Calculated properties

Crystal; Symmetry; Case; Method; Result; experiment
Pb₃BiNiNb₃O₁₃; Pc, No. 7; -; r2SCAN; "density 7.71 g/cm³; energy above competing phases 24 meV/atom; cohesive energy 5.53 eV/atom"; -
YNbN₂; P6₃/mmc, No. 194; -; r2SCAN; "density 7.16 g/cm³; energy above competing phases 0 meV/atom; cohesive energy 6.68 eV/atom"; -
Rb₈Ge₄Sb₄O₃S₁₃I₄; P1, No. 1; -; HSE06; theoretical band gap 3.11 eV; -
Sr3Ag10S2F4; I4/mmm; -; r2SCAN; volume 17.8 Å³ per atom; -
KNa5(PO4)2; P21; -; r2SCAN; "electronic permittivity 2.20; lowest optical vibration at Γ 51 cm⁻¹; highest vibration at Γ, with the longitudinal shift 1087 cm⁻¹; mean frequency of the polar vibrations 219 cm⁻¹"; -
α-aluminium fluoride; -; temperature: 300, grain: 20; Boltzmann equation in PBEsol; "mean lattice thermal conductivity at 300 K by the Boltzmann equation in PBEsol 16.60 W/(m K); lattice thermal conductivity in its worst direction at 300 K by the Boltzmann equation in PBEsol 15.14 W/(m K); ratio of the best direction's lattice thermal conductivity to the worst's at 300 K by the Boltzmann equation in PBEsol 1.29; mean width of the phonons, as a share of their frequency, at 300 K by the Boltzmann equation in PBEsol 1.29 %; share of the lattice thermal conductivity that is tunnelling between modes at 300 K by the Boltzmann equation in PBEsol 3.55 %; mean lattice thermal conductivity in grains of 20 nm at 300 K by the Boltzmann equation in PBEsol 10.54 W/(m K)"; AlF3 (phase not stated): thermal conductivity = 0.31 W/(m K) (cross-plane, 0.194-0.544 um film on sapphire)
Ca2YN2; P-3m1; -; r2SCAN; volume 19.9 Å³ per atom; -
MgCd2GeTe2Se2; P3m1; -; DD-RSH-CAM with spin-orbit coupling; theoretical excess of the least direct gap over the band gap by DD-RSH-CAM 0.46 eV; -
Ti₃SnO₇; P2₁/m, No. 11; -; r2SCANh; theoretical band gap 2.40 eV; -
potassium dithioferrate; C2/m, No. 12; -; HSE06; theoretical band gap 2.46 eV; KFeS2 (C2/c): band gap = 0.35 eV
Cs₂BiVO₆; P2₁/m, No. 11; -; r2SCAN; "density 4.76 g/cm³; energy above competing phases 129 meV/atom; cohesive energy 4.33 eV/atom"; -
Zr2N; P42/mnm; -; PBEsol; "density 6.92 g/cm³; energy above competing phases -31 meV/atom; states at Fermi level 0.49 per eV per atom"; -